compound	symmetry	case	method	remark	result
SnZnSe2	P3m1	-	GW (G0W0 from HSE06)	-	theoretical min. direct gap 1.384 eV
WSSe	-	sheet	SCAN	doubtful	ionization potential 6.03 eV
La3Pt7Pd2	R-3m	-	HSE06	-	V/N 19.2 A^3/atom
BiFeO3	P4mm	+3% uniaxial strain along [100], other dimensions held	r2SCAN+rVV10	-	average electron effective mass 0.34 m₀
Ta3Cr2Mo4	P-3m1, trigonal	-	HSE06	-	V/N 15.3 A^3/atom
K2MnCl4Br2	I4/mmm	+2.4% uniaxial strain along [001], other dimensions held	PBEsol	-	mean nearest-neighbor separation 2.562 Å; smallest first-neighbour distance of bromine 2.444 Å; maximum first-shell bond length around bromine 2.444 Å
TiCuAg3Al	Amm2, orthorhombic	-	PBEsol	-	E_f -0.08 eV per atom
TaW4TiN6	P-6m2, hexagonal	-	r2SCAN	-	mass density 14.15 g/cm3; mean nearest-neighbor separation 2.177 Å; a-axis length 2.882 Å; c-axis length 17.10 Å; Ti-site bond length averaged over the 6 nearest neighbours 2.200 Å
InSb4Al2N7	R3m, rhombohedral	-	PET-OMAD-S (machine-learned potential)	-	min. optical phonon freq. at Γ (imag. as negative) -34.79 cm^-1
Ba2PbBr3I3	P-62c	-	PET-OMAD-S (machine-learned potential)	-	E_f -1.74 eV per atom
CrMnAl	I4mm, tetragonal	-	PBEsol	-	bulk elastic modulus 214 GPa
CuTa4W5	P4/mmm, tetragonal	-	PET-OMAD-S (machine-learned potential)	-	E_f 0.08 eV per atom